DFT results

BeS<sub>2</sub>Zn (Pmn2<sub>1</sub>), (010) slab, 14.5 Å thick film; SCAN; ionization potential: 6.24 eV
MgCN2 (R-3m), (10-10) surface, 7.5 Å film; LDA; ionization potential: 4.15 eV
O<sub>7</sub>P<sub>2</sub>Zr (Pnnm), (001) slab, 10.9 Å thick film; r²SCAN; ionization potential: 8.42 eV
As<sub>2</sub>Sr<sub>3</sub> (P-3m1), (0001) slab, 6.7 Å thick film; HSE06; ionization potential: 3.23 eV
Fr5Br2I3 (C2/m), (110) surface, 20.3 Å film; PBEsol; ionization potential: 5.14 eV
LiAlSe2 (010) (Pna2_1, #33), 16.5 Å film; revTPSS; ionization potential: 6.29 eV
Cl<sub>6</sub>Cs<sub>2</sub>NaTi (Fm-3m), (110) slab, 7.3 Å thick film; PBEsol; ionization potential: 3.79 eV
Ca<sub>5</sub>S<sub>4</sub>Se (C2/m), (010) slab, 4.0 Å thick film; PBEsol; ionization potential: 4.92 eV
Cd<sub>2</sub>MgSe<sub>5</sub>Sn<sub>2</sub> (R3m), (11-20) slab, 4.1 Å thick film; PBEsol; ionization potential: 5.55 eV
Ba<sub>4</sub>SSe<sub>3</sub> (R-3m), (11-20) slab, 6.9 Å thick film; HSE06; ionization potential: 3.99 eV
Co<sub>3</sub>CsO<sub>6</sub> (C2/m), (010) slab, 8.4 Å thick film; HSE06; ionization potential: 6.58 eV
RbKCl2 (110) (Fm-3m, #225), 5.4 Å film; OFR2; ionization potential: 5.45 eV
TlMnCl3 (Pnma), (001) surface, 14.4 Å film; r²SCAN; ionization potential: 5.98 eV
CaGeO3 perovskite (Pnma), (001) surface, 7.9 Å film; HSE06; ionization potential: 7.18 eV
ClIRb (P-1), (100) slab, 9.1 Å thick film; HSE06; ionization potential: 6.07 eV
RbKCaH4 (I4mm), (100) surface, 11.0 Å film; HSE06; ionization potential: 4.65 eV